| Crystal | Space group | Case | Theory | Remark | Result |
|---|---|---|---|---|---|
| Ge(GeH<sub>3</sub>)(OH)F-GeH<sub>3</sub> + F⁻ reaction in water (Ge-Ge cleavage, Ge cluster model) | - | plus 3 explicit H2O, etchant conc. 1 M, proceeding associatively | ωB97M-V/C-PCM//B3LYP-D4 | this method missed its lab check | Gibbs energy of the reactant complex relative to the separated reactants (25 °C) 26.0 kJ/mol; Gibbs energy of the first transition state relative to the separated reactants (Ge-F forms, 25 °C) 31.7 kJ/mol; Gibbs energy of the first intermediate relative to the separated reactants (adduct, 25 °C) 10.7 kJ/mol; Gibbs energy of the second transition state relative to the separated reactants (Ge-O forms and Ge-Ge breaks, 25 °C) 116.5 kJ/mol; Gibbs energy of the second intermediate relative to the separated reactants (with the bond broken and a new group on the center, 25 °C) 90.4 kJ/mol; Gibbs energy of the third transition state relative to the separated reactants (H transfer, 25 °C) 96.5 kJ/mol |
| Ta at the Rh(111)/TiN(111) coincidence interface with Ti-terminated TiN | - | solute coverage 1 atom per 1.00 nm², 16:13 coincidence cell, 13.9° rotation, TiN strained -0.4% and -0.4% | PBEsol | the same calculation in r2SCAN missed its lab check; an idealized interface, with no sites tried inside the TiN; the conductor would break within itself first | Rice-Wang change in the work of separation per solute atom (negative if embrittling) (solute on the Rh fracture surface) -0.41 eV |
| B diffusion along the Σ13 (510)[001] symmetric tilt grain boundary in bcc Mo | - | - | r2SCAN | this method missed its lab check | energy of the substitutional B above the most stable state of B there 1.86 eV; energy of the interstitial B above the most stable state of B there 0.00 eV |
| pristine (111) facet of Ag | - | ordered monolayer of the sulfonic acid C10H5F17O3S (R-SO3H → RSO3* + ½ H2, R = 1H,1H,2H,2H-perfluorodecyl), molecules packed at 2.32 per nm², 1 to a cell | r2SCAN+rVV10 on rev-vdW-DF2 geometries | this kind of calculation missed its lab check; such changes were mostly too negative | change in work function on coating 0.84 eV |
| SiH<sub>3</sub>SiH<sub>2</sub> adsorbed on Ni-terminated δ-Ni<sub>2</sub>Si(100) (axes b < a < c) precovered with 13.4 Si per nm² | - | A = 1.05 nm² | rev-vdW-DF2 | this method missed its lab check on clean surfaces; the surface itself rearranges; a bond is so stretched that an adsorbate may be little more than its pieces; the clean surface was searched harder than the layer | change in adsorption energy from the clean surface (positive if weaker) 1.69 eV |
| bixbyite In<sub>2</sub>O<sub>3</sub> | Ia-3, cubic | Os substituting for In, charge +2, spin 3/2, on the In site with 6 O at a mean 2.18 Å, about S6 symmetry, nucleus: O with 1 Os at 1.97 Å and 3 In at 2.24 to 2.33 Å, 1.97 Å from the atom with the most spin, mean of 6 alike | PBEsol on HSE06 geometries | - | isotropic ¹⁷O hyperfine coupling a -2.03 MHz; axial ¹⁷O hyperfine coupling b (A∥ = a + 2b) 2.89 MHz; quadrupole coupling eQVzz/h of ¹⁷O -2.98 MHz; net spin on the atom (in its Voronoi cell) 0.122 electrons |
| wurtzite GaN | P6<sub>3</sub>mc, hexagonal | vacancy-Ge pair (Va<sub>Ga</sub>–Ge<sub>Ga</sub>), total spin moment of 3 μB in the +1 charge state and 2 μB in the 0 charge state | HISS | the spin is unsure; from an extrapolated curve; such barriers missed their lab check, and real ones can be far lower | classical capture barrier from the configuration-coordinate curves (electron capture at charge +1) 1.30 eV |
| 4H-SiC | P63mc | C on Si's site next to P on Si's site, in its lowest form at each charge | HSE06 | not checked against measurements | change in formation energy at a hydrostatic volume change of -1.5% (charge +1, Fermi level at the valence band top) -279 meV; change in formation energy at a hydrostatic volume change of +1.5% (charge +1, Fermi level at the valence band top) 270 meV; change in formation energy at -2% biaxial strain in the (001) plane (charge +1, Fermi level at the valence band top) -623 meV; change in formation energy at +2% biaxial strain in the (001) plane (charge +1, Fermi level at the valence band top) 721 meV; change in formation energy at -1% strain under uniaxial stress along [100] in the most favourable orientation (charge +1, Fermi level at the valence band top) -77 meV; change in formation energy at +1% strain under uniaxial stress along [100] in the most favourable orientation (charge +1, Fermi level at the valence band top) 159 meV |
| SiF<sub>3</sub>-OSiH<sub>3</sub> (SiO<sub>2</sub> cluster model), second transition state of Si-O bond cleavage by H<sub>2</sub>O<sub>2</sub> in aqueous solution, O-O bond of the H<sub>2</sub>O<sub>2</sub> kept | - | 3 further explicit waters, etchant at 1 mol/L, associative path; at this point: H transfer | B3LYP-D4/C-PCM | - | Si-O distance (bond to the leaving group) 1.639 Å; magnitude of the imaginary frequency 502 cm-1 |
| elementary step CH<sub>2</sub>NH<sub>2</sub>* + * → CH<sub>2</sub>NH* + H* on Mo<sub>5</sub>Si<sub>3</sub>(110) with Si termination | - | - | harmonic transition-state theory on optB88-vdW//rev-vdW-DF2 | the same calculation in rev-vdW-DF2 missed its lab check on barriers | log10 of the forward rate constant in s⁻¹ (200 °C) 2.5; log10 of the forward rate constant in s⁻¹ (300 °C) 4.2; log10 of the forward rate constant in s⁻¹ (400 °C) 5.3; log10 of the backward rate constant in s⁻¹ (300 °C, per site at unit coverages) -1.9 |
| wurtzite AlN | - | Re substituting for Al, charge -1, spin 5/2, about C3v symmetry, nucleus: Al with 4 N at 1.85 to 1.90 Å, 3.22 Å from the atom with the most spin, mean of 3 alike | DD-PBE0 on HSE06 geometries | the isotropic part lacks core polarization | isotropic ²⁷Al hyperfine coupling a 5.99 MHz; axial ²⁷Al hyperfine coupling b (A∥ = a + 2b) 0.58 MHz |
| a-In-Ga-O (cation ratio In:Ga = 1:5) | - | In atom (bonded to 5 O; 3.52 Å from the defect) at interstitial H (charge -1; as H on metal; nearest metals Ga at 1.5 Å, Ga at 2.7 Å, Ga at 2.9 Å, In at 3.2 Å and Ga at 3.3 Å) | LAK on r2SCAN geometries | such values missed their lab check, which had only other elements; a learned potential made the glass; usually not the lowest form at this charge; includes a lasting rearrangement of the glass | quadrupole coupling C_Q of ¹¹⁵In -237 MHz |